At the PET-OMat-S (machine-learned potential) level, I4KRb2Tl (#10) shows a mean atomic volume of 49.1 A^3/atom.
At the PET-OMat-S (machine-learned potential) level, BiCuHfS4 (#74) shows a mean atomic volume of 22.5 A^3/atom.
According to r2SCAN, BrNaO6Pd (#149) has a mean atomic volume of 12.3 A^3/atom.
According to PBEsol, Ba2LaO6Ta (#148) (uniaxial strain ∥ [1-100]: +1.6%) has a mean atomic volume of 15.9 A^3/atom.